Simulation summary

compound & space group & theory & result \\
\hline
monoclinic BaAg$_2$Al$_3$ & C2/m & DFT (r2SCAN) & average partial charge on barium by Bader partitioning 1.22 e; average partial charge on silver by Bader partitioning -1.66 e; average partial charge on aluminum by Bader partitioning 0.70 e \\
orthorhombic Y$_2$Pd$_5$Ga$_5$ & Pmmm & DFT (r2SCAN) & elastic stiffness constant C$_{11}$ 232 GPa; elastic stiffness constant C$_{12}$ 90.4 GPa; elastic stiffness constant C$_{13}$ 97.7 GPa; elastic stiffness constant C$_{22}$ 183 GPa; elastic stiffness constant C$_{23}$ 82.8 GPa; elastic stiffness constant C$_{33}$ 179 GPa \\